Calculations on monoclinic LiUO₂(BO₃) in P2₁/c with r²SCAN yield a maximum phonon frequency of 1401 cm^-1, a highest zone-center longitudinal optical phonon frequency of 1401 cm^-1, a mean vibrational frequency of 453 cm^-1, a Debye temperature from the first moment of the phonon density of states of 870 K, a largest gap in the vibrational density of states (VDOS) of 193 cm^-1 and a zero-point energy of 84.3 meV atom⁻¹.